{"compound": "AlMe2Cl adsorbed on bare TiN(111), ending in Ti", "system": "adsorbed without dissociation, 1.08/nm²", "method": "vdW-DF2", "remark": "the same calculation in r2SCAN+rVV10 missed its lab check; the program warned about an electronic state; may include a change of the slab's magnetic state; at best metastable, as a reacted form is lower in r2SCAN+rVV10", "adsorption energy (against half a free [AlMe2Cl]2 molecule) [eV]": -0.80}
{"compound": "clean Ga-adatom GaN(000-1)-(2×2) surface", "system": "reaction GaCl(g) → GaCl* (adsorption of a growth species), lateral cell area of 1.05 nm²", "method": "r²SCAN+rVV10", "remark": "not checked against measurements; a bond of the slab itself opens; includes a rearrangement of the surface", "adsorption energy (negative if bound) [eV]": -2.47}